DFT results

neutral complex [Cu(C5HF6O2)(H2O)2] in water, tetrahedral, singlet, ligand bound by 2 carbonyl O; ligand, in any protonation state: hexafluoroacetylacetonate by ωB97M-V/SMD//B3LYP-D4 with 12 explicit outer waters => total charge on the outer waters from IAO population analysis 0.01 e
TaOF4(OH)²⁻ (aq), singlet with an octahedral ligand arrangement by ωB97M-V/SMD//B3LYP-D4 with 12 explicit outer waters => total charge on the outer waters from IAO population analysis -0.43 e
[Co(NH3)3(OH)]+ in water, tetrahedral, quartet by ωB97M-V/SMD//B3LYP-D4 with 12 explicit outer waters => total charge on the outer waters from IAO population analysis -0.02 e
RuF3(OH)3²⁻ (aq), octahedrally coordinated, triplet spin state by ωB97M-V/SMD//B3LYP-D4 with 12 explicit outer waters => total charge on the outer waters from IAO population analysis -0.50 e
aqueous [Ni(OH)4(H2O)]²⁻, square pyramidal, triplet by ωB97M-V/SMD//B3LYP-D4 with 12 explicit outer waters => total charge on the outer waters from IAO population analysis -0.90 e
aqueous [Ge(C2H4NO2)(OH)3], trigonal bipyramidal, singlet, ligand bound by 1 O on N and 1 carbonyl O, protonated at amide N; ligand, in any protonation state: acetohydroxamate by ωB97M-V/SMD//B3LYP-D4 with 12 explicit outer waters => total charge on the outer waters from IAO population analysis 0.08 e
[Fe(C2O4)3]³⁻(aq), octahedral, sextet, ligand bound by 6 carboxyl O; ligand, in any protonation state: oxalate by ωB97M-V/SMD//B3LYP-D4 with 12 explicit outer waters => total charge on the outer waters from IAO population analysis -0.65 e
aqueous species MoCl5(H2O)⁻, octahedrally coordinated, triplet spin state by ωB97M-V/SMD//B3LYP-D4 with 12 explicit outer waters => total charge on the outer waters from IAO population analysis 0.04 e